| Crystal | Space group | System | Method | Remark | Result |
|---|---|---|---|---|---|
| Cu3Au-type Cu$_3$Pd | - | - | GGA-PBE | doubtful | mean Fermi velocity 6.240 10⁵ m/s |
| CoO$_2$Zn | R$\bar{3}$m | relaxed from R$\bar{3}$m | GGA-PBE | not the ground state | mean Fermi velocity 1.198 10⁵ m/s; spin polarisation near the Fermi level -99.83 %; largest spin moment on one atom 2.565 μB; energy relative to the P3m1 structure 110.2 meV/atom |
| InSn | P6$_3$/mmc | - | revPBE | doubtful | mean Fermi velocity 9.756 10⁵ m/s; energy relative to the Cmme structure 77.94 meV/atom |
| D022 Al$_3$V | - | - | GGA-PBE | - | mean Fermi velocity 2.124 10⁵ m/s; shear modulus (Hill average) 99.38 GPa; Young's modulus (Hill average) 234.0 GPa; elastic constant C11 226.4 GPa; elastic constant C12 93.95 GPa; elastic constant C13 46.70 GPa |
| HfMoN2 | P-6m2 | - | revPBE | doubtful | mean Fermi velocity 2.734 10⁵ m/s |
| GeIn$_3$ | Fm$\bar{3}$m | - | RPBE | - | mean Fermi velocity 11.25 10⁵ m/s |
| TeZr | Fm$\bar{3}$m | - | optB86b-vdW | doubtful | mean Fermi velocity 5.340 10⁵ m/s |
| PdAgCuSb | P3m1 | - | LAK | doubtful | mean Fermi velocity 7.797 10⁵ m/s |